According to HSE06 on r2SCAN geometries, an In atom (bonded to 6 O; 2.67 Å from the defect) at interstitial H (charge -1; as a hydroxyl; nearest metals Zn at 2.4 Å, Zn at 2.4 Å, Zn at 2.5 Å, In at 2.7 Å and Ga at 2.8 Å) in amorphous-phase InGaZnO<sub>4</sub> (remark: such values missed their lab check, which had only other elements; a learned potential made the glass; metals trap two of the electrons, and in HSE06 such forms are almost never as stable as charge +1; includes a lasting rearrangement of the glass) has a C_Q (e²qQ/h) of ¹¹⁵In of -261 MHz.